A neutral vacancy on the Y sublattice (v_Y) (6-fold site) in O7VY3 (C2221) (44-atom supercell) was studied in HSE06, where its calculated largest E_g near the Fermi energy equals 2.161 eV, its calculated electronic gap between occupied and empty levels equals 2.161 eV, its net spin magnetic moment per cell equals 3 μB and its maximum atom-resolved spin moment equals 0.784 μB. Ta2NbWS8 (P3m1) was studied in r2SCAN+rVV10, where its unit-cell edge length a equals 3.289 Å and its c equals 24.74 Å. FeGeTa (P63mc) was studied in PET-OMat-S (machine-learned potential), where its shear modulus (VRH average) equals 68.56 GPa, its modulus of elasticity (Hill average) equals 180.4 GPa, its elastic modulus C11 equals 299.9 GPa, its elastic modulus C12 equals 120.6 GPa, its elastic modulus C13 equals 126.4 GPa and its elastic modulus C33 equals 174.3 GPa. Within r2SCAN, a Ge atom occupying a Si lattice site (GeSi) in Al3MnSc3Si2 (P31m) (substitution level 1/6) (remark: not the ground state) is found to have a unit-cell edge length a of 6.616 Å, a c of 4.033 Å, a mean dopant–neighbour distance over the 9 closest atoms of 2.759 Å and a relative change in volume per atom of 0.226 %. The (10-10) surface of SiO2 (R32) (4.6 Å film) was studied in revTPSS, where its surface energy per unit area equals 1.09 J/m^2. Experimentally, SiO2 (quartz, P3121) has a surface energy of 1.03 J/m² ((10-10) face). Nb2VFe (P4/mmm) was studied in r2SCAN (remark: doubtful: it includes the strain energy of another functional's geometry), where its E_mix (ref. Nb3Fe and V3Fe, both P4/mmm) equals 77.75 meV atom⁻¹. Within PBEsol, the (001) surface of SrNiO3 (Pnma) (10.7 Å film) is found to have a work function of 5.86 eV. A Sn atom occupying a Be lattice site (SnBe) in zinc-blende BeSe (substitution level 1/16) was studied in LDA (remark: doubtful: it includes the strain energy of another functional's geometry), where its substitution energy equals 3.48 eV.